First-principles data

PBEsol run on zinc blende gallium phosphide (F-43m), Mg interstitial (Mg_i), most stable configuration on the diffusion path (remark: not checked against measurements) finished: relaxation volume for q = +2, EF at the VBM = 20.1 Å^3, relaxation volume in charge state +2 with the Fermi level at the conduction band minimum = 13.4 Å^3
PBE0-D3(BJ)/SMD//B3LYP-D4 run on the aqueous cleavage of the Si-N bond of Si(NH2)F2-NHSiH3 (a cluster model of silicon nitride) by acid hydrolysis with H3O⁺, 3 further explicit waters, etchant at 1 mol/L, associative path (remark: this method missed its lab check) finished: Gibbs free energy of TS4 (Si–O bond formation) relative to the separated reactants at 25 °C = -8.6 kJ mol⁻¹, Gibbs free energy of the fourth intermediate (adduct) relative to the separated reactants at 25 °C = -42.9 kJ mol⁻¹, Gibbs energy of the fifth transition state relative to the separated reactants (Si-N breaks and H transfer, 25 °C) = -1.3 kJ/mol, G(product complex) − G(separated reactants) at 25 °C = -75.1 kJ mol⁻¹
HSE06 on r2SCAN geometries run on amorphous InGaZnO4 (a-InGaZnO4), O atom (bonded to 1 In, 1 Ga and 2 Zn; 3.36 Å from the defect) at interstitial H (charge -1; as a hydroxyl; nearest metals Zn at 2.2 Å, Zn at 2.3 Å, Ga at 2.4 Å, In at 2.7 Å and In at 3.0 Å) (remark: such values missed their lab check; a learned potential made the glass; it may ionize in a larger cell; metals trap two of the electrons, and in HSE06 such forms are almost never as stable as charge +1; includes a lasting rearrangement of the glass; the sign means little, as η is near 1) finished: ¹⁷O quadrupole coupling C_Q (eQV_zz/h) = -2.40 MHz
r2SCAN ΔSCF on r2SCAN+rVV10 geometries run on bare Ru(0001), N atom (bonded to 2 N, and to Ru of the surface) of intact adsorbed benzotriazole, coverage 0.99 per nm² (remark: its lab check passed, but had no case like this) finished: N 1s binding energy (referenced to the Fermi level, calibrated to one measured line) = 399.21 eV
r2SCAN+rVV10 run on pristine monolayer hexagonal BN (h-BN), free-standing, with a single rhenium atom on it (remark: this method missed its lab check) finished: formation energy at the most stable site, referenced to bulk Re = 7.74 eV, E_f of the penetration transition state (μ_Re = bulk Re) = 12.50 eV
r²SCAN run on a-InGaZnO (In:Ga:Zn = 4:2:3), O atom (bonded to 3 In and 1 Zn; 3.39 Å from the defect) at an O vacancy holding one H (charge -1; as H on metal; the missing O was bonded to 3 In and 1 Zn; nearest metals In at 1.9 Å, In at 2.2 Å, In at 2.2 Å, In at 2.4 Å and Zn at 2.9 Å) (remark: not checked against measurements; a learned potential made the glass; it may ionize in a larger cell; metals trap two of the electrons, and in HSE06 such forms are almost never as stable as charge +1; without the cell's charged background, about 0.2 eV higher per unit of positive charge; with the core hole its sign may differ) finished: O 1s XPS binding energy shift (initial-state approximation) referenced to the mean of all O sites in the defect-free film = 0.23 eV, initial-state O 1s core-level shift (CLS) from the same atom's binding energy in the pristine structure = 0.15 eV
PBEsol on r2SCAN+rVV10 geometries run on vacancy of oxygen at the 180-degree domain wall on (100) in polar orthorhombic (Pca21) HfO2, unflipped tetragonal distortion, zero polar-layer shift across the wall, q = +2, defect at x = 0.25, y = 0.75, z = 0.25 of the nonpolar parent cell, 3-fold O site, areal density 1/(51 Å²) on the wall (remark: not checked against measurements; the defect changes its form as the wall passes; uncorrected for its images' field, which can attract the wall) finished: defect energy offset between the two domains, magnitude = 0.007 eV
HSE06-D3(BJ)//r2SCAN+rVV10 run on a-Si3N4 slab terminated by NH2 (4.3 nm⁻²) and NH (4.3 nm⁻²), PH3 adsorbed, supercell area of 1.16 nm² (remark: not checked against measurements; one patch of a glass that a learned potential made; the slab has a lower form) finished: molecular adsorption energy (negative if bound) = -0.43 eV
rev-vdW-DF2//r2SCAN+rVV10 run on ScF3(100) at its fivefold site, ligand transfer F* + Hacac → acac* + HF, which hands acac to a top Sc atom (originally bonded to 5 F), 1.62 nm² cell (remark: r2SCAN+rVV10 missed its lab check on barriers; a higher saddle may lie on the way; a lower path may exist) finished: forward activation barrier starting from the adsorbed reactant = 1.00 eV, energy of the TS referenced to the separated reactants = -0.62 eV, barrier for the reverse step, starting from the adsorbed products = 0.90 eV, overall activation barrier including product desorption (maximum energy increase from any state to a subsequent one) = 1.00 eV
r2SCAN+rVV10 run on amorphous Si2N2O surface with 1.7 NH2/nm², 3.4 OH/nm² and 3.4 NH/nm², etch step (*NH)2(*O)Si(OH) + HCl(g) → (*NH)(*O)SiCl(OH) + *NH2 (HCl breaking the Si-N back bond), Si site, starting coordination 2 O (1.62, 1.66 Å) + 2 N (1.70, 1.73 Å), rupture of the 1.73 Å bond, lateral cell area 1.18 nm² (remark: its edge-sharing tetrahedra may be unusually reactive; one patch of a glass that a learned potential made; one site of one small amorphous model; the surface is metastable, as it has a lower form) finished: change in the slab's outward dipole per simulation cell from the unreacted surface to the products before desorption = 0.23 e Å
HSE06 ΔSCF on r2SCAN+rVV10 geometries run on SiO2 (amorphous, Si-CH3 coverage 4.1 nm⁻²), C atom (in C7H6O; bonded to 3 C) of reacted benzaldehyde (turned into C8H9O (with CH3 from the slab, on Si)), adsorbed at a surface density of 0.69 × 10¹⁴ per cm² (remark: not checked against measurements; one small patch, and a learned potential made the glass; other products may be lower) finished: core-level C 1s binding-energy shift (relative to C bonded to 3 C in gaseous benzaldehyde) = -1.59 eV
harmonic transition-state theory on rev-vdW-DF2 run on elementary step CH2CH* + * → CH2C* + H* on Mo(110) (remark: this method missed its lab check on barriers) finished: 200 °C forward rate constant, log10(k/s⁻¹) = 7.1, 300 °C forward rate constant, log10(k/s⁻¹) = 8.3, 400 °C forward rate constant, log10(k/s⁻¹) = 9.1, log10 of the reverse reaction rate per site in s⁻¹ at unit coverages and 300 °C = 5.5
r2SCAN with semicore states run on a-InGaZnO (In:Ga:Zn = 1:4:1), O atom (bonded to 2 Ga and 1 Zn at 1.84 to 1.96 Å), pristine, quenched model 1 (remark: such values missed their lab check; a learned potential made the glass) finished: ¹⁷O quadrupole coupling C_Q (eQV_zz/h) = 6.57 MHz
r2SCAN+rVV10 run on single F adatom on a freestanding 1T-PtSe2 monolayer (remark: not checked against measurements) finished: binding energy of the free neutral atom to the sheet (positive if bound) = 2.09 eV
PBE0-D3(BJ)//ωB97X-D3(BJ) run on pre-reaction adduct H2O·Si(O)(OSiH3)2 that goes on to form Si(OH)2(OSiH3)2 in the gas phase, singlet; second reactant: a molecular model of a silanone, which is an Si=O; surface modeled: silica (remark: not checked against measurements) finished: enthalpy at 298 K with respect to the infinitely separated reactants = -88.4 kJ mol⁻¹
transition-state theory on HSE06-D3(BJ)//r2SCAN+rVV10 run on (0001) surface of wurtzite CoO bearing 5.7 bridging OH groups per square nanometre, representing cobalt native oxide, reaction C2H3O2* + H2 → AcOH + H* at a full inhibitor layer of acetic acid (bound by AcOH + OH* → C2H3O2* + H2O; 5.7 per nm²), 10 Pa gas pressure, 1.40 nm² cell (remark: r2SCAN+rVV10 missed its lab check on layers' densities and losses; a higher saddle may lie on the way; the saddle may be that of another motion; the top comes before the co-reactant splits) finished: log10(net TOF / s⁻¹) at 150 °C, without competing reactions = -16.8, log10(net TOF / s⁻¹) at 250 °C, without competing reactions = -12.1, log10(net TOF / s⁻¹) at 350 °C, without competing reactions = -8.9, log10(net TOF / s⁻¹) at 450 °C, without competing reactions = -6.6
PBEsol run on cobalt disilicide, [11-2]-oriented open step edge on the (111) face, fluorite phase, 6-coordinate Co atom (bond cutoff 2.76 Å) on the unreconstructed (153) vicinal surface, steps one trilayer high, 5.6 Å wide terraces capped by a full Si–Co–Si trilayer, edge termination favoured by PBEsol at midpoint chemical potentials, Si-rich by 1 atom per repeat compared with crystal and terraces, with minimum coordination 5 at Si finished: outward relaxation perpendicular to the vicinal surface relative to the bulk-terminated position = -0.03 angstrom, mean bond-length relaxation (d − d_bulk)/d_bulk = -1.4 %, occupied d-band center relative to the Fermi level = -2.08 eV
r2SCAN+rVV10 run on α-AlF3(01-12), five-coordinated site, reaction Al(NH3)* + NH3(g) → Al(NH3)2* at a top Al atom (originally bonded to 5 F), cell area 1.92 nm² (remark: not checked against measurements; a state may be metastable) finished: ligand-uptake reaction energy = 0.32 eV
PBE0-D3(BJ) run on gas-phase reaction TiI3 → TiI2 + I (remark: not checked against measurements) finished: reaction enthalpy at 298 K = 279.2 kJ mol⁻¹, ΔS_reaction (T = 298 K, P = 1 bar) = 130 J/(mol K)
r²SCAN run on a-InZnO (In:Zn = 2:1), O atom (bonded to 3 In and 1 Zn; 3.33 Å from the defect) at an O vacancy holding one H (charge -1; as H on metal; the missing O was bonded to 3 In and 1 Zn; nearest metals Zn at 1.8 Å, In at 1.8 Å, In at 2.2 Å, Zn at 2.9 Å and In at 3.2 Å) (remark: such values missed their lab check; a learned potential made the glass; it may ionize in a larger cell; metals trap two of the electrons, and in HSE06 such forms are almost never as stable as charge +1) finished: ¹⁷O quadrupole coupling C_Q (eQV_zz/h) = 2.45 MHz, EFG asymmetry parameter η = 0.86
ωB97X-D3(BJ) run on gaseous Rh(NMe2)⁻, doublet, anion of: (dimethylamido)rhodium finished: Rh–N distance = 1.984 angstrom
r²SCAN run on Y-doped wurtzite Ga0.75Sc0.25N with Y on 12.5% of cation sites, single-domain, fully relaxed Ga30Sc12Y6N48 supercell, one special quasi-random structure (remark: not checked against measurements) finished: e33 = 2.12 C m⁻², e31 = -0.60 C m⁻², e15 = -0.24 C m⁻², e31,f = -1.86 C m⁻²
r2SCAN ΔSCF on HSE06 geometries run on Al2O3 film on the In-terminated InP(001) substrate, O atom (bonded to 3 Al at 1.74 to 1.91 Å; 1.7 Å into the amorphous Al2O3 from the interface) in a stack (remark: atoms' shifts narrowly missed their lab check; one small model of the interface) finished: O 1s CLS vs. mean BE inside a-Al2O3 = -0.97 eV
r2SCAN-D4/SMD//B3LYP-D4 run on Si–C bond cleavage by HF in the low-k organosilicate cluster model Si(OSiH3)2(OH)-CH3 in aqueous solution, with 3 extra explicit water molecules and 1 M etchant, via an associative route other than the lowest route identified (remark: this method missed its lab check) finished: Gibbs free energy barrier at 25 °C (largest rise from the reactants or any preceding minimum) = 156.4 kJ mol⁻¹
HSE06 run on wurtzite GaN co-doped with Mg (4.17% of cation sites) and Nb (2.08% of cation sites), fully relaxed Ga45Mg2NbN48 supercell, one special quasi-random structure (remark: not checked against measurements) finished: longitudinal bulk acoustic wave velocity along the c axis, open circuit = 8.01 km/s
RPBE//r2SCAN+rVV10 run on bare (10-10) facet of GaN, etch step *GaCl + Cl2(g) → *GaCl-Cl + Cl (on 1 N) (Cl2 splitting its Cl-Cl bond; once the site has reacted with 1 Cl2), cell area 0.99 nm² (remark: not checked against measurements; a barrierless path may exist; a higher saddle may lie on the way; a lower path may exist; other bonds change too; the product is barely a minimum; the product isn't quite the equation's; the saddle covers only a later part of the step; the saddle covers only part of the step) finished: barrier height for the reverse reaction = 0.03 eV
r2SCAN+rVV10 run on a shorted capacitor of wurtzite AlN (0001) between RuO2-ended SrRuO3(001) electrodes, 8 cation planes thick, cubic perovskite SrRuO3 strained to fit the film, single domain (remark: this method missed its lab check; an electrode reconstructed; an interface reacted; sensitive to spin; includes any change in the interface's bonding) finished: ΔΦB for electrons (P away from electrode − P toward electrode) = 0.89 eV, change in electron barrier height on polarisation reversal (away from the electrode minus towards it, rescaled to a thick film) = 0.92 eV, λ_eff = 0.030 angstrom
LAK on r2SCAN geometries run on a-InGaZnO (In:Ga:Zn = 3:1:1), O atom (bonded to 3 In and 1 Zn; 3.40 Å from the defect) at interstitial H (charge +1; as a hydroxyl; nearest metals In at 2.6 Å, In at 2.6 Å, In at 3.0 Å, Ga at 3.2 Å and In at 3.8 Å) (remark: such values missed their lab check; a learned potential made the glass) finished: ¹⁷O quadrupole coupling C_Q (eQV_zz/h) = 3.35 MHz
HSE06 on r2SCAN geometries run on a-GaZnO (Ga:Zn = 1:1), O atom (bonded to 2 Ga and 1 Zn; 2.81 Å from the defect) at an O vacancy holding one H (charge +1; as H on metal; the missing O was bonded to 2 Ga and 2 Zn; nearest metals Zn at 1.6 Å, Zn at 1.9 Å, Ga at 3.1 Å, Zn at 3.1 Å and Ga at 3.2 Å) (remark: such values missed their lab check; a learned potential made the glass; includes a lasting rearrangement of the glass) finished: ¹⁷O quadrupole coupling C_Q (eQV_zz/h) = 6.24 MHz
LC-ωPBE-D3(BJ)/SMD//B3LYP-D4 run on the aqueous cleavage of the Si-C bond of Si(CH2SiH3)2(OH)-CH2SiH3 (a cluster model of SiC or SiCO) by water, 3 further explicit waters, in pure water, direct path with no adduct (remark: this method missed its lab check; the change with temperature is unreliable) finished: base-10 logarithm of the per-bond Eyring rate (s⁻¹) in neat water at 80 °C = -16.9, base-10 logarithm of the per-bond Eyring rate (s⁻¹) in neat water at 160 °C = -12.8
LDA run on cadmium-doped ZrO2, monoclinic P21/c polymorph, 3.12% cation-site substitution, 1.56% of O sites vacant as compensation, fully relaxed Zr31CdO63 supercell, one special quasi-random structure (remark: not checked against measurements) finished: calculated band-gap energy (counting any defect levels) = 3.5 eV
ωB97M-V//r2SCAN+rVV10 run on Si(100)-(2×1):H with one H on each dimer atom, etch step (*Si)2(*SiH)GeH + H2O2(g) → (*Si)2GeH(OH) + *SiH(OH) (H2O2 breaking the Ge-Si dimer bond; Ge in place of the reacting Si atom), cell area 1.18 nm² (remark: not checked against measurements) finished: reactant adsorption energy before reaction (negative means binding) = -0.24 eV, reaction energy relative to the separated reactants = -4.60 eV